Calculated properties

| compound | space group | case | theory | remark | strain component in the direction normal to (010) [%] |
|---|---|---|---|---|---|
| Au2AgNiIn2 | C2 | (010) plane strained biaxially by +3% | r²SCAN | - | -4.224 |
| copper molybdate-III | - | (010) plane strained biaxially by -1.5% | r²SCAN | not the ground state | 1.306 |